Simulation summary

We ran transition-state theory on optB88-vdW//r2SCAN+rVV10 (no better than guessing on published processes) on the initial uptake of methoxo(methyl)bis(methylcyclopentadienyl)hafnium after the inhibitor aniline (100 Pa; a full layer wherever it stays) on W(110) (bare) against a-Si3N4 terminated by NH2 at 4.3 per nm² and NH at 4.3 per nm² (precursor pressure of 10 Pa) (remark: r2SCAN+rVV10 missed its lab check on sticking probabilities; first steps on ideal surfaces, not a film's selectivity; one patch of a glass that a learned potential made; the slab has a lower form; this approach missed its lab check on selectivity; uptake on W(110) may be too high) and found that its base-10 logarithm of the uptake rate on W(110) relative to Si3N4 at 150 °C is 4.3, its base-10 logarithm of the uptake rate on W(110) relative to Si3N4 at 250 °C is 3.6 and its base-10 logarithm of the uptake rate on W(110) relative to Si3N4 at 350 °C is 3.2.